Simulation summary

Q: What does r2SCAN give for Hf3Au2Zn4 in C2/m?
A: The absorption of a small sphere in water (400 to 700 nm) is 16 μm²/μm³ and the absorption of a small sphere in water (700 to 1350 nm) is 5.6 μm²/μm³.

Q: What does r2SCAN give for CaTiIr2Si in I-4m2?
A: The electrons per atom (filled shells, Ti 3d) is 2.8, the band centre from the Fermi level (filled shells, Ti 3d) is -2.74 eV, the electrons per atom (filled shells, Ir 5d) is 8.2, the band centre from the Fermi level (filled shells, Ir 5d) is -3.29 eV, the electrons per atom (filled shells, Si 3p) is 2.9 and the band centre from the Fermi level (filled shells, Si 3p) is -4.32 eV.

Q: What does r2SCAN give for GdMnGe in Pnma?
A: The permittivity at 633 nm (ε1) is 8.3 and the permittivity at 633 nm (ε2) is 19.

Q: What does r2SCAN give for MgPd3Ag in C2/c?
A: The states at the Fermi level per eV per atom of its element (Pd 4d) is 0.28 and the states at the Fermi level per eV per atom of its element (Ag 4d) is 0.063.